[r2SCAN meta-GGA] monoclinic NbO7Si2Sr in C2: net spin moment = 0.1 Bohr magnetons per atom
[r²SCAN+rVV10] triclinic Cl8Cu2RbTh in P-1: net spin moment = 0.0 Bohr magnetons per atom
[r²SCAN+rVV10] monoclinic CrNpRb2Se4 in P2/m: net spin moment = 0.9 Bohr magnetons per atom
[r2SCAN meta-GGA] tetragonal IrO4Ru in I41md: net spin moment = 0.0 Bohr magnetons per atom
[r2SCAN meta-GGA] tetragonal Ca5Ga2Si in I4/mcm: net spin moment = 0.1 Bohr magnetons per atom
[r²SCAN+rVV10] monoclinic AgAuF5 in C2/c: net spin moment = 0.0 Bohr magnetons per atom
[r2SCAN meta-GGA] monoclinic Ni3Pt6V in P21/m: net spin moment = 0.3 Bohr magnetons per atom
[r²SCAN+rVV10] triclinic C32H20Cu2Mo4N4O17 in P-1: net spin moment = 0.0 Bohr magnetons per atom
[r2SCAN meta-GGA] triclinic AgNpO2(SeO3) (silver neptunyl(V) selenite) in P-1: net spin moment = 0.2 Bohr magnetons per atom
[r²SCAN+rVV10] Ba2BiMnS5 in Cmc21: net spin moment = 0.0 Bohr magnetons per atom
[r2SCAN meta-GGA] cubic C6Cr22W in Fm-3m: net spin moment = 0.0 Bohr magnetons per atom
[r2SCAN meta-GGA] KSr2NpO5 in Immm: net spin moment = 0.0 Bohr magnetons per atom
[r2SCAN meta-GGA] tetragonal Fe2MnRh9 in P4/mmm: net spin moment = 0.4 Bohr magnetons per atom
[r²SCAN+U] triclinic Al18Ca3CrO48SiY9 in P1: net spin moment = 0.0 Bohr magnetons per atom
[r2SCAN meta-GGA] monoclinic F2LiO2Os in P21/c: net spin moment = 0.0 Bohr magnetons per atom
[r2SCAN meta-GGA] rhombohedral O6RuTl6 in R-3: net spin moment = 0.2 Bohr magnetons per atom
[r²SCAN+U] monoclinic FeLi4O6Ta in C2: net spin moment = 0.0 Bohr magnetons per atom
[r²SCAN+U+rVV10] monoclinic Cl12MgMn5 in C2/m: net spin moment = 0.3 Bohr magnetons per atom
[r2SCAN meta-GGA] cubic BiInTi6 in Pm-3: net spin moment = 0.9 Bohr magnetons per atom
[r2SCAN meta-GGA] orthorhombic MgMn5P3 in Cmcm: net spin moment = 0.0 Bohr magnetons per atom
[r²SCAN+U] triclinic CuNi2O6Sb in P1: net spin moment = 0.0 Bohr magnetons per atom
[r2SCAN meta-GGA] hexagonal MnPSc in P-62m: net spin moment = 1.0 Bohr magnetons per atom
[r2SCAN meta-GGA] EuMoO4Br in P-1: net spin moment = 0.9 Bohr magnetons per atom
[r2SCAN meta-GGA] orthorhombic Co2PdY6 in Immm: net spin moment = 0.1 Bohr magnetons per atom
[r²SCAN+rVV10] monoclinic C12H12CuN2O6 in Cc: net spin moment = 0.0 Bohr magnetons per atom
[r2SCAN meta-GGA] Ti2MnFe in P4/mmm: net spin moment = 0.4 Bohr magnetons per atom
[r²SCAN+rVV10] C10H11Br3N4NiO in P-1: net spin moment = 0.1 Bohr magnetons per atom
[r²SCAN+U+rVV10] Cs3AgMn2Cl9 in P-3m1: net spin moment = 0.6 Bohr magnetons per atom
[r2SCAN meta-GGA] monoclinic CoLiS4 in P21/c: net spin moment = 0.0 Bohr magnetons per atom
[r2SCAN meta-GGA] tetragonal MnPt6Zn in P4/mmm: net spin moment = 0.5 Bohr magnetons per atom
[r²SCAN+U] monoclinic Cu2IrNa3O6 in C2/m: net spin moment = 0.0 Bohr magnetons per atom
[r2SCAN meta-GGA] monoclinic CoIrNi4Rh2 in P2/m: net spin moment = 0.9 Bohr magnetons per atom